Computed values

a 2-atom Ir cluster on α-cristobalite SiO2(101) with 4.9 F per nm², lowest form found, unreacted with the surface
functional: DFT-PBEsol
remark: the same calculation in r2SCAN+rVV10 missed its lab check; rests on an intact structure that is metastable against reacting with the surface
energy per atom relative to the bulk metal: 5.34 eV
binding energy per atom against free atoms (positive if bound): 3.03 eV